First-principles data

Ga₂TeSe₄ (I4/m, #87), +2% strain applied along the [001] axis
functional: r²SCAN
me*: 0.25 m_0

TlGaSSe (P6₃mc, #186)
functional: r²SCAN+D3(BJ)
me*: 0.10 m_0

Na₂PtS₂ (Immm, #71), uniaxial [010] strain of +1.6%, laterally clamped
functional: r²SCAN
remark: doubtful
me*: 0.43 m_0

Sr₂PdH₄ (I4/mmm, #139)
functional: GGA-PBEsol
me*: 0.42 m_0

Cd3HgS4 (Amm2), +1.5% biaxial strain in the (010) plane
functional: LDA
me*: 0.09 m_0

Cs₃TaSe₄ (I4̄2m, #121), external pressure of 1.5 GPa
functional: MS-PBEl
me*: 0.98 m_0

K2ZrF4Br2 (I4/mmm)
functional: r²SCAN
remark: doubtful
me*: 4.69 m_0

C₅H₉NO₆S (P1̄, #2), uniaxial [001] strain of +3%, laterally clamped
functional: rVV10
remark: doubtful
me*: 4.46 m_0

Ne (P6₃/mmc, #194)
functional: LDA
me*: 0.72 m_0
expt.: Ne (solid, Fm-3m): electron mass = 0.5 m_e (from Wannier series of methyl iodide impurity, impurity absorption spectra)

Al₄ZrTi₂O₁₂ (R3̄, #148), -3% strain applied along the [112̄0] axis
functional: r²SCAN
remark: doubtful
me*: 2.58 m_0

HfZrSeO₅ (Pm, #6), -1% strain applied along the [010] axis
functional: r²SCAN+D3(BJ)
me*: 0.55 m_0

Mg₃Hg₂Se₅ (I4̄m2, #119)
functional: GGA-PBEsol
me*: 0.09 m_0

Sc₂VAsO₈ (I4̄, #82), +2% strain applied along the [001] axis
functional: LDA
me*: 3.06 m_0

SrGaBO₄ (Pnma, #62)
functional: GGA-PBEsol
me*: 0.42 m_0

Rb2PdH6 (Fm-3m), +0.5% biaxial strain in the (001) plane
functional: MGGAC
remark: doubtful
me*: 0.72 m_0

C₆H₁₁AuCl₂S₃ (P2₁2₁2₁, #19), -1% strain applied along the [001] axis
functional: r²SCAN+D3(BJ)-ATM
me*: 2.25 m_0